Calculated properties

UN (Fm-3m); DFT-PBEsol; E_form: -1.3 eV per atom; vs expt.: formation enthalpy = -294.6 kJ/mol (298 K)